{"compound": "HfSn2S4Se2", "system": "ultrathin sheet, strained -1.2% along both in-plane axes", "method": "GGA-PBE", "remark": "doubtful", "electron affinity (EA) [eV]": 5.6}
{"compound": "MoO2", "system": "sheet", "method": "GGA-PBEsol", "electron affinity (EA) [eV]": 5.7}
{"compound": "SnBiSbTe4", "system": "ultrathin sheet", "method": "revTPSS", "remark": "doubtful", "electron affinity (EA) [eV]": 4.4}
{"compound": "ordered Mo0.5W0.5S2", "system": "ultrathin sheet", "method": "GGA-PBE", "electron affinity (EA) [eV]": 4.2}
{"compound": "ZnGa2S4", "system": "ultrathin sheet", "method": "PBE+D3", "electron affinity (EA) [eV]": 3.8}
{"compound": "PtZrTiS6", "system": "sheet, on the lattice of HfZrTiS6", "method": "r²SCAN", "electron affinity (EA) [eV]": 5.4}
{"compound": "PbTiBr6", "system": "ultrathin sheet, +0.8% uniaxial strain along the shortest lattice vector", "method": "GGA-PBEsol", "electron affinity (EA) [eV]": 5.2}
{"compound": "GeSb2Se2Te2", "system": "ultrathin sheet, +1% in-plane uniaxial strain perpendicular to the shortest lattice vector", "method": "LDA", "remark": "doubtful", "electron affinity (EA) [eV]": 4.1}
{"compound": "Pt3S3Te2Se", "system": "ultrathin sheet, strained +2% along both in-plane axes", "method": "GGA-PBE", "remark": "doubtful", "electron affinity (EA) [eV]": 3.9}
{"compound": "Bi2Se3", "system": "ultrathin sheet", "method": "SCAN", "electron affinity (EA) [eV]": 5.1}
{"compound": "Sb2SeTe2", "system": "sheet, +3% biaxial strain in its plane", "method": "GGA-PBEsol", "remark": "doubtful", "electron affinity (EA) [eV]": 5.1}
{"compound": "HgGeI4", "system": "ultrathin sheet", "method": "HSE", "electron affinity (EA) [eV]": 4.6}
{"compound": "La2O2Bi2Se3S", "system": "ultrathin sheet", "method": "LDA", "remark": "doubtful", "electron affinity (EA) [eV]": 4.7}
{"compound": "WS2", "system": "ultrathin sheet, strained +3% along both in-plane axes", "method": "revPBE", "electron affinity (EA) [eV]": 4.4}
{"compound": "Sb3GaSe4Te2", "system": "ultrathin sheet", "method": "HSE06@PBE", "remark": "doubtful", "electron affinity (EA) [eV]": 4.5}
{"compound": "WSe2", "system": "sheet", "method": "HSE", "electron affinity (EA) [eV]": 3.3}
{"compound": "CdBr2", "system": "ultrathin sheet, constrained to the CdCl2 lattice", "method": "LDA", "electron affinity (EA) [eV]": 3.9}
{"compound": "WTe2", "system": "ultrathin sheet", "method": "rSCAN", "electron affinity (EA) [eV]": 3.8}
{"compound": "ordered Sn0.75Ge0.25Se", "system": "ultrathin sheet", "method": "HSE06@PBE", "remark": "doubtful", "electron affinity (EA) [eV]": 3.3}
{"compound": "Bi2InSbTe6", "system": "ultrathin sheet", "method": "r2SCAN+D3(BJ)", "remark": "doubtful", "electron affinity (EA) [eV]": 4.5}
{"compound": "BiSbSe2Te", "system": "ultrathin sheet, strained +2% along both in-plane axes", "method": "optB86b-vdW", "electron affinity (EA) [eV]": 5.2}
{"compound": "BiInSe2Te", "system": "ultrathin sheet, strained +1% along both in-plane axes", "method": "GGA-PBE", "remark": "doubtful", "electron affinity (EA) [eV]": 4.6}
{"compound": "Hf3ZrSe8", "system": "sheet, +3% uniaxial strain along a shortest lattice vector", "method": "GGA-PBEsol", "electron affinity (EA) [eV]": 5.1}
{"compound": "SnSe", "system": "ultrathin sheet", "method": "LDA", "electron affinity (EA) [eV]": 3.7}